Simulation summary

Li$_4$O$_5$Te (P-1), N$_\text{O}$ (site 5 of 5), 1-in-20 replacement; HSE06; ΔE$_{sub}$: 5.2 eV
OSr$_2$Te (Cmcm), Br$_\text{Te}$, 1-in-8 replacement; r²SCAN; ΔE$_{sub}$: 0.6 eV
(100)-oriented HgS$_2$Zr surface (C2/c), d$_{slab}$ = 6.2 Å; HSE06; CBM depth below vacuum: 4.3 eV
CrHf$_2$Mn$_3$ (R-3m), Re$_\text{Mn}$, 1-in-12 replacement; GGA-PBEsol; density of states within about 0.4 eV of the Fermi energy: 1.011 states/eV per atom; spin polarization around the Fermi energy: 19.93 %; net spin magnetization integrated over the cell: 7.216 μ_B; largest atomic spin magnetic moment: 1.028 μ_B
Al$_4$Ca$_2$PdPt$_3$ (P-4m2); r²SCAN; lattice parameter a: 4.310 Å; lattice parameter c: 10.07 Å
Cu$_2$GeTi (P4/mmm), Si$_\text{Ge}$, doped with 12.5% silicon; HSE06; density of states within about 0.4 eV of the Fermi energy: 0.305 states/eV per atom
LiNa$_3$O$_4$Pt (Cm); GGA-PBEsol; volume: 13 Å3/atom
(11-20)-oriented Cd$_2$CsKSb$_2$ surface (P-3m1), d$_{slab}$ = 4.8 Å; r²SCAN+SOC; surface formation energy: 0.3 J/m²
(100)-oriented CaRbSb surface (P4/nmm), d$_{slab}$ = 10.7 Å; HSE06; mean nearest-neighbour distance: 3.269 Å; vertical distance between the film's topmost and bottommost nuclei: 7.903 Å; shortest interatomic distance: 3.022 Å
ordered In$_{0.5}$Ga$_{0.5}$S (C2/m); PBEsol+D3; effective mass of electrons: 0.17 m₀
(100)-oriented Ge$_2$Ni$_2$Zr surface (I4/mmm), d$_{slab}$ = 3.8 Å; r²SCAN; calculated band gap: 0.0 eV
Ga2Sn2Bi (P4/mbm); GGA-PBEsol; density of states within about 0.2 eV of the Fermi energy: 0.471 states/eV per atom
FeTi$_2$V$_3$ (R-3m), neutral Fe$_\text{V}$, simulation box of 24 atoms; r²SCAN; density of states within about 0.4 eV of the Fermi energy: 0.784 states/eV per atom
ordered Ta$_{1.75}$Nb$_{0.25}$C (P3m1), N$_\text{C}$ (site 4 of 4), 1-in-16 replacement; r²SCAN (remark: doubtful); ΔE$_{sub}$: -0.8 eV
D022 InPd$_3$, Pb$_\text{In}$, 1-in-8 replacement; PET-MAD-S 1.6 (machine-learned potential); ΔE$_{sub}$: 0.8 eV
Mg$_{14}$NiSn (P-6m2), neutral Ni$_\text{Mg}$ (next to 10 Mg, 1 Ni and 1 Sn), relative to the pure elements, supercell of 32 atoms; r²SCAN; energy of formation: 0.5 eV
Co$_5$Fe$_3$SnTa$_3$ (Cm); r²SCAN; density of states within about 0.4 eV of the Fermi energy: 1.014 states/eV per atom; spin polarization around the Fermi energy: -16.38 %; largest atomic spin magnetic moment: 2.436 μ_B
CaPtCuGa2 (P4/nmm), (100) surface, 6.4 Å film; r²SCAN+SOC (remark: doubtful: it includes the strain energy of another functional's geometry); surface formation energy: 1.1 J/m²
C$_2$N$_3$Ti$_4$V (R3m), S$_\text{N}$ (site 3 of 3), 1-in-12 replacement; GGA-PBEsol; density of states within about 0.4 eV of the Fermi energy: 0.378 states/eV per atom
Ba8Pd3P (R-3m), As substituting for P, 1 in 4; r²SCAN; density of states within about 0.4 eV of the Fermi energy: 0.749 states/eV per atom
A-site-ordered spinel Cr$_4$CuGaS$_8$, neutral Cu$_\text{S}$ (next to 3 Cr and 1 Cu), simulation box of 28 atoms; r²SCAN (remark: not the ground state; doubtful: the moment doesn't fit the electron count, so bands are partly filled on this k-mesh); net spin magnetization integrated over the cell: 24.25 μ_B; largest atomic spin magnetic moment: 2.988 μ_B
(100)-oriented AlMg$_2$NaSe$_4$ surface (I-42m), d$_{slab}$ = 9.4 Å; HSE06; calculated band gap: 2.5 eV
Fe5Pt2Pd2Ni (P4mm), (110) surface, 3.7 Å film; GGA-PBEsol; surface formation energy: 2.3 J/m²
Pb$_4$SSe$_2$Te (P2$_1$/m); GGA-PBEsol; volume: 29 Å3/atom